First-principles data

A carbon atom occupying a nitrogen lattice site paired with a vacant nitrogen site in beta-silicon nitride (N sites with 3 Si ligands, mean bond length 1.74 Å, and 3 Si ligands, mean bond length 1.74 Å, net spin moment 0 μB when the charge is -2 and 1 μB when it is -3) was studied in DD-r2SCAN (remark: the pair isn't bound at some charges), where its (-2/-3) charge transition level above the VBM equals 6.17 eV and its (-2/-3) charge transition level below the CBM equals 0.78 eV. A platinum interstitial defect in Ge4Se3S (P-1) (chemically ordered alloy) was studied in r2SCAN+rVV10 with HSE06 band edges (remark: a lower state may be missing; spin-orbit coupling matters here, and is left out; less sure for a partly filled d or f shell; a charge may not be stable), where its (+2/0) charge transition level above the VBM equals 0.18 eV and its (+2/0) charge transition level below the CBM equals 1.27 eV. Within r2SCAN+rVV10 with HSE06 band edges, a chromium atom occupying an antimony lattice site in BiSbTe3 (P2/m) (chemically ordered alloy) (remark: an unsure finite-size correction; spin-orbit coupling matters here, and is left out; less sure for a partly filled d or f shell; a charge may not be stable; this method missed its lab check) is found to have a (0/-1) charge transition level above the VBM of 0.58 eV and a (0/-1) charge transition level below the CBM of 0.03 eV. Within DD-RSH-CAM, a bromine atom occupying a nitrogen lattice site in BN (boron nitride) (F-43m) is found to have a (+2/+1) charge transition level above the VBM of 5.09 eV, a (+2/+1) charge transition level below the CBM of 1.45 eV, a (+1/0) charge transition level above the VBM of 5.54 eV and a (+1/0) charge transition level below the CBM of 1.00 eV. interstitially incorporated Fe in amorphous HfO2 (most stable site in each amorphous cell, cell-averaged) was studied in HSE06 on r2SCAN geometries (remark: not checked against measurements; a learned potential made the glass), where its (+3/+2) charge transition level above the VBM equals 2.09 eV and its (+2/+1) charge transition level above the VBM equals 3.90 eV. Within DFT (r2SCAN), Au on Si's site next to interstitial vanadium (V, which isn't a vacancy) in diamond cubic Si (Fd-3m) (net spin 2 μB at charge +2 and 1 μB at charge +1) (remark: may be a broken-symmetry spin state; one charge would lose its carrier to a band; this method missed its lab check) is found to have a (+2/+1) charge transition level above the VBM of -0.07 eV and a (+2/+1) charge transition level below the CBM of 0.85 eV. Within hybrid DFT (HSE06), a lithium atom occupying a gallium lattice site paired with a silicon atom occupying a gallium lattice site in GaN (gallium nitride) (ground-state structure at each charge state q) (remark: its two charges lie on unlike sites or axes; not checked against measurements) is found to have a (+1/0) charge transition level above the VBM of 0.26 eV, a pressure coefficient of ε(+1/0) − EV of -7 meV/GPa and a pressure coefficient of EC − ε(+1/0) of 45 meV/GPa. A cobalt atom occupying a tin lattice site in rutile tin dioxide (spin magnetic moments of 3 and 4 μB in charge states 0 and -1, respectively, metastable in charge state 0) was studied in hybrid DFT (HSE06) (remark: a lower electronic state was found), where its (0/-1) charge transition level above the VBM equals 0.82 eV and its (0/-1) charge transition level below the CBM equals 2.04 eV. Sc on Ti's site in rhombohedral BaTiO3 (R3m) was studied in hybrid DFT (HSE06) (remark: less sure for a partly filled d or f shell; the host's gap is unsure; not checked against measurements), where its (+1/-1) charge transition level above the VBM equals 0.71 eV and its (+1/-1) charge transition level below the CBM equals 3.44 eV. Within hybrid DFT (HSE06), Pt on Ge's site in rutile GeO2 (P42/mnm) (in its lowest form at each charge) (remark: not checked against measurements) is found to have a (+1/0) charge transition level above the VBM of 0.48 eV, a pressure coefficient of ε(+1/0) − EV of 2 meV/GPa and a pressure coefficient of EC − ε(+1/0) of 51 meV/GPa. A sulfur atom occupying a carbon lattice site paired with a vacant carbon site in 4H-silicon carbide (P63mc) (ground-state structure at each charge state q) was studied in DD-r2SCAN (remark: not checked against measurements), where its (+2/+1) charge transition level above the VBM equals 1.65 eV, its pressure coefficient of ε(+2/+1) − EV equals -2 meV/GPa and its pressure coefficient of EC − ε(+2/+1) equals 5 meV/GPa. Within DFT (r2SCAN), a titanium atom occupying an yttrium lattice site in cubic yttria (Ia-3) (6-fold O-coordinated Y site, mean distance 2.28 Å, total magnetic moment 1 μB for q = 0 and 2 μB for q = -1) (remark: this method missed its lab check) is found to have a (0/-1) charge transition level above the VBM of 4.54 eV and a (0/-1) charge transition level below the CBM of 0.13 eV. A phosphorus atom occupying a magnesium lattice site in Mg3CdTe4 (P-43m) (chemically ordered alloy) was studied in DD-RSH-CAM (remark: spin-orbit coupling matters here, and is left out), where its (+2/+1) charge transition level above the VBM equals 0.60 eV, its (+2/+1) charge transition level below the CBM equals 2.76 eV, its (+1/0) charge transition level above the VBM equals 1.83 eV, its (+1/0) charge transition level below the CBM equals 1.53 eV, its (0/-1) charge transition level above the VBM equals 2.28 eV and its (0/-1) charge transition level below the CBM equals 1.08 eV. substitutional defect Cr_W in an unsupported 2H-WTe2 sheet one monolayer thick was studied in r2SCAN+rVV10+SOC (remark: such values missed their lab check), where its (0/-1) charge transition level above the VBM equals 0.71 eV, its (0/-1) charge transition level below the CBM equals 0.14 eV, its Fermi-level position of the 0/-1 charge-state transition, with the vacuum level as zero equals -3.88 eV, its (-1/-2) charge transition level above the VBM equals 1.44 eV, its (-1/-2) charge transition level below the CBM equals -0.58 eV and its Fermi-level position of the -1/-2 charge-state transition, with the vacuum level as zero equals -3.15 eV. Within r2SCAN with HSE06 band edges, a titanium interstitial defect in Al7BN8 (Cm) (chemically ordered alloy) (remark: a lower state may be missing; less sure for a partly filled d or f shell; a charge may not be stable; the host's gap may be too narrow) is found to have a (0/-1) charge transition level above the VBM of 3.70 eV, a (0/-1) charge transition level below the CBM of 1.39 eV, a (-1/-2) charge transition level above the VBM of 3.75 eV and a (-1/-2) charge transition level below the CBM of 1.33 eV. a single Ta atom adsorbed on a suspended 2H-MoS2 monolayer was studied in dielectric-dependent range-separated hybrid r2SCAN (remark: the adatom has sunk in, nearly as a split interstitial; the same atoms are lower as another defect; such values missed their lab check), where its (0/-1) charge transition level above the VBM equals 2.38 eV, its (0/-1) charge transition level below the CBM equals 0.37 eV and its Fermi-level position of the 0/-1 charge-state transition, with the vacuum level as zero equals -4.27 eV. A rhenium atom occupying an indium lattice site in bixbyite indium(III) oxide (6-fold O-coordinated In site, mean distance 2.18 Å, total magnetic moment 2 μB for q = +2 and 3 μB for q = +1, metastable configuration for q = +2) was studied in hybrid DFT (HSE06), where its (+2/+1) charge transition level above the VBM equals 1.80 eV and its (+2/+1) charge transition level below the CBM equals 0.80 eV. Within dielectric-dependent range-separated hybrid r2SCAN, Pt_Se in free-standing monolayer InSe (remark: such values missed their lab check) is found to have a (0/-1) charge transition level above the VBM of 3.01 eV, a (0/-1) charge transition level below the CBM of 0.17 eV and a Fermi-level position of the 0/-1 charge-state transition, with the vacuum level as zero of -3.93 eV. Rh on Zn's site in ZnTe (F-43m) was studied in hybrid DFT (HSE06) (remark: spin-orbit coupling matters here, and is left out; less sure for a partly filled d or f shell; a charge may not be stable), where its (+1/0) charge transition level above the VBM equals 0.09 eV and its (+1/0) charge transition level below the CBM equals 2.24 eV. A fluorine atom occupying an oxygen lattice site paired with a hydrogen interstitial defect in HfZrO4 (HZO) (Pc) (O site, 1 Hf + 2 Zr neighbours at a mean 2.11 Å, net moment 1 μB at charge -1 and 0 μB at charge -2) was studied in hybrid DFT (HSE06) (remark: one charge is never the lowest (negative U)), where its (-1/-2) charge transition level above the VBM equals 4.95 eV and its (-1/-2) charge transition level below the CBM equals 0.67 eV. Within HSE06 + a hydrogenic model with r2SCAN's band mass, a lithium interstitial defect in InAl3As4 (P-43m) (chemically ordered alloy) (remark: a lower state may be missing; this method missed its lab check) is found to have a (+1/0) charge transition level above the VBM of 2.10 eV and a (+1/0) charge transition level below the CBM of 0.06 eV. Within hybrid DFT (HSE06), a copper atom occupying a lanthanum lattice site in A-lanthana (total spin moment of 1 μB in the +1 charge state and 0 μB in the 0 charge state) (remark: it has rearranged away from the named sites; the same atoms are lower as another defect; the host itself traps this carrier about as well) is found to have a (+1/0) charge transition level above the VBM of 0.66 eV and a (+1/0) charge transition level below the CBM of 4.58 eV. Within G0W0@r2SCAN + r2SCAN relaxation energies, Se on F's site in rhombohedral YOF (R-3m) (remark: the host's gap may be too narrow; not converged with the cell's size; not checked against measurements) is found to have a (+1/-1) charge transition level above the VBM of 2.97 eV. Within HSEsol, a hafnium atom occupying an aluminum lattice site paired with a vacant lanthanum site in rhombohedral LAO (R-3c) (ground-state structure at each charge state q) (remark: not checked against measurements) is found to have a (-1/-2) charge transition level above the VBM of 0.63 eV.